Simulation summary

NbNiSi (Pnma) by SevenNet-l3i5 (machine-learned potential) => bulk modulus B0 203 GPa
Sc₃Mn₂PdGe₃ (Amm2) by DFT-PBEsol (remark: not the ground state) => bulk modulus B0 112 GPa
Ga₂Al₂PSbAs₂ (Pm) by PET-OMat-S (machine-learned potential) => bulk modulus B0 61 GPa
ordered Hf₀.₅Zr₀.₅Pt₈ (C2/m) by MACE-MPA-0 (machine-learned potential) => bulk modulus B0 241 GPa
VPt₄Pd₂ (C2/m) by DFT-PBEsol => bulk modulus B0 263 GPa
Pd₄Cu₃In₂ (C2/m) by DFT-PBEsol => bulk modulus B0 160 GPa
Fe₂Pd₃Ni (C2/m) by EAM (force field) => bulk modulus B0 173 GPa
Ba2Pt2Ga2SnPbGe2 (C2) by PET-OMAD-S (machine-learned potential) => bulk modulus B0 69 GPa
ScBi₃Se₆ (P2₁/m) by DFT-r2SCAN => bulk modulus B0 31 GPa
Rb2Al2Se3S (P1) by DFT-PBEsol => bulk modulus B0 16 GPa
VNi (P4/mmm) by PET-OMat-S (machine-learned potential) => bulk modulus B0 193 GPa
Zr₂Ge (P-62m) by SevenNet-l3i5 (machine-learned potential) => bulk modulus B0 116 GPa
HfVO4 (P21/c) by DFT-PBEsol => bulk modulus B0 218 GPa
ordered SrSe₀.₈Te₀.₂ (I4/m) by DFT-PBEsol => bulk modulus B0 43 GPa
HfCoGe (P-62m) by SevenNet-l3i5 (machine-learned potential) => bulk modulus B0 167 GPa
Sr₄Sb₂N (I4/mmm) by DFT-PBEsol => bulk modulus B0 42 GPa